- Ca-substituted rocksalt MgO (4 Ca_Mg per 16-f.u. cell), single-domain crystal at 0 K modeled by one zero-stress SQS, strain held fixed, space group P1, pseudocubic lattice constants a ≤ b ≤ c: PBEsol (remark: the same calculation in r2SCAN+rVV10 missed its lab check; r2SCAN+rVV10 misses the rise in permittivity seen in real (Be,Mg)O films) mean static relative permittivity 14.9, zero-frequency relative permittivity along a 13.8, static relative permittivity along the b axis 14.6, total (ionic + electronic) dielectric constant in the c direction 16.3
- manganese-doped HfO2, monoclinic P21/c polymorph, 3.12% cation-site substitution, 1.56% of O sites vacant as compensation, σ = 0, single SQS configuration, Hf31MnO63: HSE06 ε_r^S (static, mean) 16.8, lowest principal low-frequency permittivity at constant strain, electronic plus ionic 14.4, median principal value of the static relative permittivity tensor, constant strain 17.4, largest principal low-frequency dielectric constant, clamped (fixed strain) 18.6
- polar orthorhombic (Pca21) ZrO2 with Ce on 9.38% of the cation sites, σ = 0, single SQS configuration, Zr29Ce3O64: PBEsol ε_r^S (static, mean) 28.8, ε_11^S (static, a = long axis) 24.2, ε_b at fixed strain (static) 30.6, ε_cc(0) at fixed strain, c being the polar axis 31.6
- monoclinic ZrO2 (P21/c) with uncompensated O vacancies on 3.12% of O sites, lattice-matched to the (001) plane of the polar phase at -2% biaxial strain, in its own lowest-energy orientation, Zr32O62 supercell: PBEsol (remark: not checked against measurements; the gap is narrow, which makes responses unsure) ε_r^S (static, mean) 20.3, static ε^S_33 in the film frame, long axis along the normal and twofold axis in the plane 16.9, average high-frequency dielectric constant ε_∞ 6.15, lowest principal low-frequency permittivity at constant strain, electronic plus ionic 16.7, median principal value of the static relative permittivity tensor, constant strain 21.5, largest principal low-frequency dielectric constant, clamped (fixed strain) 22.7
- tetragonal (P42/nmc) Hf0.5Zr0.5O2 with N on 1.56% of the anion sites and F on 1.56% of the anion sites, σ = 0, single SQS configuration, Hf16Zr16O62NF: HSE06 (remark: the same calculation in r2SCAN+rVV10 missed its lab check; the tetragonal cell is distorted, and is tetragonal only on average; functionals disagree widely) ε_r^S (static, mean) 26.6, lowest principal low-frequency permittivity at constant strain, electronic plus ionic 18.8, median principal value of the static relative permittivity tensor, constant strain 26.2, largest principal low-frequency dielectric constant, clamped (fixed strain) 34.9
- P42/nmc tetragonal Hf0.5Zr0.5O2 containing 6.25% silicon on the metal sites, coherent with the (001) plane of the polar phase at -1% biaxial strain, in its own most stable orientation, one SQS supercell (Hf15Zr15Si2O64): PBEsol (remark: the same calculation in r2SCAN+rVV10 missed its lab check; the tetragonal cell is distorted, and is tetragonal only on average) ε_r^S (static, mean) 31.1, static permittivity normal to the film at fixed strain, with its fourfold axis in the film's plane 35.3, lowest principal low-frequency permittivity at constant strain, electronic plus ionic 19.9, median principal value of the static relative permittivity tensor, constant strain 34.5, largest principal low-frequency dielectric constant, clamped (fixed strain) 38.9
- polar orthorhombic (Pca21) Hf0.5Zr0.5O2 with La on 6.25% of the cation sites and compensating vacancies on 1.56% of the O sites, (001) film at +1% biaxial strain, one quasi-random Hf15Zr15La2O63 cell: LDA (remark: not checked against measurements) ε_r^S (static, mean) 24.5, static dielectric constant perpendicular to the film plane at constant strain 25.4, average high-frequency dielectric constant ε_∞ 5.29, ε_11^S (static, a = long axis) 21.6, ε_b at fixed strain (static) 26.5, ε_cc(0) at fixed strain, c being the polar axis 25.4
- strontium-doped Hf0.5Zr0.5O2, monoclinic P21/c polymorph, 6.25% cation-site substitution, 3.12% of O sites vacant as compensation, σ = 0, single SQS configuration, Hf15Zr15Sr2O62: PBEsol ε_r^S (static, mean) 19.5, lowest principal low-frequency permittivity at constant strain, electronic plus ionic 16.3, median principal value of the static relative permittivity tensor, constant strain 20.7, largest principal low-frequency dielectric constant, clamped (fixed strain) 21.5
- rutile TiO2, (101) film strained 50% of the way to the lattice of WO2, space group P1, the ideal rutile cell's axes, single domain at 0 K and fixed strain: PBEsol (remark: the same calculation in r2SCAN+rVV10 missed its lab check; undoped rutile TiO2 comes out much too soft) mean static relative permittivity 223, static ε_r perpendicular to the film surface 246, zero-frequency relative permittivity along a 134, static relative permittivity along the b axis 152, total (ionic + electronic) dielectric constant in the c direction 383
- manganese-doped HfO2, monoclinic P21/c polymorph, 9.38% cation-site substitution, 4.69% of O sites vacant as compensation, σ = 0, single SQS configuration, Hf29Mn3O61: r2SCAN ε_r^S (static, mean) 17.0, lowest principal low-frequency permittivity at constant strain, electronic plus ionic 14.9, median principal value of the static relative permittivity tensor, constant strain 17.8, largest principal low-frequency dielectric constant, clamped (fixed strain) 18.3
- (Sc, Mo) co-doped monoclinic ZrO2 (P21/c) with 6.25% Sc and 3.12% Mo on the cation sites, σ = 0, single SQS configuration, Zr29Sc2MoO64: LDA ε_r^S (static, mean) 20.1, lowest principal low-frequency permittivity at constant strain, electronic plus ionic 16.2, median principal value of the static relative permittivity tensor, constant strain 21.0, largest principal low-frequency dielectric constant, clamped (fixed strain) 23.2
- BaTiO3 (perovskite), (111) film clamped to the lattice of SrRuO3, space group R3m, pseudocubic axes a ≤ b ≤ c, single domain at 0 K and fixed strain: LDA (remark: the same calculation in r2SCAN+rVV10 missed its lab check; functionals disagree over twofold along one direction; the cell is polar, so this may be a frozen ferroelectric's response) mean static relative permittivity 162, static ε_r perpendicular to the film surface 146, zero-frequency relative permittivity along a 174, static relative permittivity along the b axis 156, total (ionic + electronic) dielectric constant in the c direction 156
- praseodymium-doped ZrO2, monoclinic P21/c polymorph, 6.25% cation-site substitution, 1.56% of O sites vacant as compensation, σ = 0, single SQS configuration, Zr30Pr2O63: r2SCAN ε_r^S (static, mean) 20.7, lowest principal low-frequency permittivity at constant strain, electronic plus ionic 17.2, median principal value of the static relative permittivity tensor, constant strain 21.8, largest principal low-frequency dielectric constant, clamped (fixed strain) 23.2
- In-doped tetragonal (P42/nmc) HfO2 with In on 6.25% of cation sites and compensating vacancies on 1.56% of O sites, coherent with the (001) plane of the polar phase at -2% biaxial strain, in its own most stable orientation, one SQS supercell (Hf30In2O63): LDA (remark: the same calculation in r2SCAN+rVV10 missed its lab check; the tetragonal cell is distorted, and is tetragonal only on average) ε_r^S (static, mean) 26.6, static permittivity normal to the film at fixed strain, with its fourfold axis in the film's plane 30.3, lowest principal low-frequency permittivity at constant strain, electronic plus ionic 20.7, median principal value of the static relative permittivity tensor, constant strain 28.8, largest principal low-frequency dielectric constant, clamped (fixed strain) 30.3
- perovskite SrHfO3:Mg,Ta (1 Mg_Hf + 2 Ta_Hf per 8 f.u.), lowest arrangement found, stress-free, space group P-1, pseudocubic axes a ≤ b ≤ c, single domain at 0 K and fixed strain: LDA (remark: the same calculation in r2SCAN+rVV10 missed its lab check) mean static relative permittivity 31.1, zero-frequency relative permittivity along a 31.7, static relative permittivity along the b axis 32.0, total (ionic + electronic) dielectric constant in the c direction 29.5
- polar orthorhombic (Pca21) ZrO2 with Gd on 12.5% of the cation sites, Ti on 6.25% of the cation sites and compensating vacancies on 3.12% of the O sites, stress-free, one quasi-random Zr26Gd4Ti2O62 cell: PBEsol (remark: the polar phase is strongly distorted) ε_r^S (static, mean) 28.5, ε_11^S (static, a = long axis) 23.8, ε_b at fixed strain (static) 29.9, ε_cc(0) at fixed strain, c being the polar axis 31.6
- rutile TiO2, (100) film at -0.5% biaxial strain, space group Pnnm, the ideal rutile cell's axes, single domain at 0 K and fixed strain: r²SCAN+rVV10 with PBEsol's Born charges and ε∞ (remark: this method missed its lab check; undoped rutile TiO2 comes out much too soft) mean static relative permittivity 265, static ε_r perpendicular to the film surface 252, zero-frequency relative permittivity along a 252, static relative permittivity along the b axis 213, total (ionic + electronic) dielectric constant in the c direction 330
- polar orthorhombic (Pca21) HfO2 with Sc on 6.25% of the cation sites and W on 3.12% of the cation sites, stress-free, one quasi-random Hf29Sc2WO64 cell: r²SCAN+rVV10 ε_r^S (static, mean) 21.7, ε_11^S (static, a = long axis) 19.2, ε_b at fixed strain (static) 23.6, ε_cc(0) at fixed strain, c being the polar axis 22.3
- polar orthorhombic (Pca21) Hf0.5Zr0.5O2 with Y on 3.12% of the cation sites, Ga on 3.12% of the cation sites and compensating vacancies on 1.56% of the O sites, stress-free, one quasi-random Hf15Zr15YGaO63 cell: r2SCAN ε_r^S (static, mean) 24.3, ε_11^S (static, a = long axis) 20.7, ε_b at fixed strain (static) 25.5, ε_cc(0) at fixed strain, c being the polar axis 26.8
- BaSnO3 (perovskite), (001) film at +1% biaxial strain, space group Fmmm, pseudocubic axes a ≤ b, single domain at 0 K and fixed strain: PBEsol (remark: not checked against measurements; its symmetry isn't settled; the gap is narrow, which makes responses unsure) mean static relative permittivity 22.2, static ε_r perpendicular to the film surface 20.4, zero-frequency relative permittivity along a 22.6, static relative permittivity along the b axis 23.6, total (ionic + electronic) dielectric constant in the c direction 20.4
- Pca2₁ Hf0.5Zr0.5O2 with 3.12% Pb on cation sites, compensated by vacancies on 1.56% of O sites, σ = 0, single SQS configuration, Zr16Hf15PbO63: PBEsol ε_r^S (static, mean) 24.8, ε_11^S (static, a = long axis) 22.0, ε_b at fixed strain (static) 26.5, ε_cc(0) at fixed strain, c being the polar axis 26.0
- Mg-doped tetragonal (P42/nmc) HfO2 with Mg on 3.12% of cation sites and compensating vacancies on 1.56% of O sites, coherent with the (001) plane of the polar phase at +1% biaxial strain, in its own most stable orientation, one SQS supercell (Hf31MgO63): LDA (remark: the same calculation in r2SCAN+rVV10 missed its lab check; the tetragonal cell is distorted, and is tetragonal only on average) ε_r^S (static, mean) 28.5, static permittivity normal to the film at fixed strain, with its fourfold axis in the film's plane 30.3, lowest principal low-frequency permittivity at constant strain, electronic plus ionic 20.7, median principal value of the static relative permittivity tensor, constant strain 27.6, largest principal low-frequency dielectric constant, clamped (fixed strain) 37.0
- Hf0.5Zr0.5O2 (polar orthorhombic, Pca2_1) co-doped with Y on 6.25% and Sc on 6.25% of cation sites, with charge-compensating vacancies on 3.12% of the O sublattice, σ = 0, single SQS configuration, Hf14Zr14Y2Sc2O62: PBEsol (remark: the polar phase is strongly distorted) ε_r^S (static, mean) 39.4, ε_11^S (static, a = long axis) 22.6, ε_b at fixed strain (static) 34.6, ε_cc(0) at fixed strain, c being the polar axis 61.1
- anatase TiO2 with 1 V for Ti and 1 N for O in 8 formula units, lowest arrangement found, stress-free, space group Cm, the ideal anatase cell's axes a ≤ b, single domain at 0 K and fixed strain: LDA (remark: the same calculation in r2SCAN+rVV10 missed its lab check) mean static relative permittivity 42.6, zero-frequency relative permittivity along a 49.9, static relative permittivity along the b axis 48.8, total (ionic + electronic) dielectric constant in the c direction 29.0
- tetragonal (P42/nmc) Hf0.5Zr0.5O2 with Y on 6.25% of the cation sites, Ce on 3.12% of the cation sites and compensating vacancies on 1.56% of the O sites, stress-free, one quasi-random Zr15Hf14Y2CeO63 cell: LDA (remark: the same calculation in r2SCAN+rVV10 missed its lab check) ε_r^S (static, mean) 40.6, lowest principal low-frequency permittivity at constant strain, electronic plus ionic 25.0, median principal value of the static relative permittivity tensor, constant strain 38.5, largest principal low-frequency dielectric constant, clamped (fixed strain) 58.3
- Pca2₁ Hf0.5Zr0.5O2 with 6.25% Sc on cation sites, compensated by vacancies on 1.56% of O sites, (001) film, ε_xx = ε_yy = -3%, single SQS cell (Hf15Zr15Sc2O63): LDA (remark: not checked against measurements) ε_r^S (static, mean) 21.5, static dielectric constant perpendicular to the film plane at constant strain 24.2, average high-frequency dielectric constant ε_∞ 5.31, ε_11^S (static, a = long axis) 18.3, ε_b at fixed strain (static) 21.9, ε_cc(0) at fixed strain, c being the polar axis 24.2
- (La, Nb) co-doped monoclinic ZrO2 (P21/c) with 6.25% La and 6.25% Nb on the cation sites, coherent with the (001) plane of the polar phase at +2% biaxial strain, in its own most stable orientation, one SQS supercell (Zr28La2Nb2O64): LDA (remark: not checked against measurements) ε_r^S (static, mean) 21.3, static permittivity normal to the film at fixed strain, with its long axis in the film's plane and its twofold axis in the film's plane 24.5, average high-frequency dielectric constant ε_∞ 5.36, lowest principal low-frequency permittivity at constant strain, electronic plus ionic 17.5, median principal value of the static relative permittivity tensor, constant strain 21.5, largest principal low-frequency dielectric constant, clamped (fixed strain) 24.8
- barium-doped HfO2, monoclinic P21/c polymorph, 3.12% cation-site substitution, 1.56% of O sites vacant as compensation, coherent with the (001) plane of the polar phase at +3% biaxial strain, in its own most stable orientation, one SQS supercell (Hf31BaO63): LDA (remark: not checked against measurements) ε_r^S (static, mean) 18.1, static permittivity normal to the film at fixed strain, with its long axis in the film's plane and its twofold axis in the film's plane 19.7, average high-frequency dielectric constant ε_∞ 4.94, lowest principal low-frequency permittivity at constant strain, electronic plus ionic 15.4, median principal value of the static relative permittivity tensor, constant strain 18.9, largest principal low-frequency dielectric constant, clamped (fixed strain) 19.8
- t-ZrO2 (space group P42/nmc) with 6.25% Al on cation sites, 1.56% compensating V_O and 1.56% uncompensated V_O, each per O site, σ = 0, single SQS configuration, Zr30Al2O62: LDA (remark: the same calculation in r2SCAN+rVV10 missed its lab check) ε_r^S (static, mean) 37.4, lowest principal low-frequency permittivity at constant strain, electronic plus ionic 22.2, median principal value of the static relative permittivity tensor, constant strain 42.7, largest principal low-frequency dielectric constant, clamped (fixed strain) 47.3
- rutile-type TiO2 with 1 Sc on the Ti sublattice and 1 Cl on the O sublattice per 8-formula-unit cell, energetically preferred among the configurations studied, no residual stress, space group No. 8 (Cm), a ≤ b (ideal rutile host axes), monodomain at 0 K with strain held fixed: r²SCAN+rVV10 with PBEsol's Born charges and ε∞ (remark: this method missed its lab check; the cell is polar, so this may be a frozen ferroelectric's response; undoped rutile TiO2 comes out much too soft) mean static relative permittivity 88.2, zero-frequency relative permittivity along a 113, static relative permittivity along the b axis 95.0, total (ionic + electronic) dielectric constant in the c direction 56.4
- a (001) superlattice of rutile TiO2 and HfO2, 3 and 3 cation planes in turn, stress-free, space group Amm2, the ideal rutile cell's axes a ≤ b, single domain at 0 K and fixed strain: LDA (remark: the same calculation in r2SCAN+rVV10 missed its lab check; functionals give different space groups; the cell is polar, so this may be a frozen ferroelectric's response; undoped rutile TiO2 comes out much too soft) mean static relative permittivity 223, zero-frequency relative permittivity along the layer normal 63.1, zero-frequency relative permittivity along a 303, static relative permittivity along the b axis 303, total (ionic + electronic) dielectric constant in the c direction 63.1
- strontium-doped HfO2, monoclinic P21/c polymorph, 6.25% cation-site substitution, 3.12% of O sites vacant as compensation, coherent with the (111) plane of the polar phase at 0% biaxial strain, in its own most stable orientation, one SQS supercell (Hf30Sr2O62): r2SCAN (remark: not checked against measurements; the monoclinic phase is strongly distorted) ε_r^S (static, mean) 22.7, out-of-plane static dielectric constant at constant strain, long axis about 55° and twofold axis about 55° off the film normal, the normal lying in its acute angle 19.1, average high-frequency dielectric constant ε_∞ 4.42, lowest principal low-frequency permittivity at constant strain, electronic plus ionic 16.8, median principal value of the static relative permittivity tensor, constant strain 21.5, largest principal low-frequency dielectric constant, clamped (fixed strain) 29.7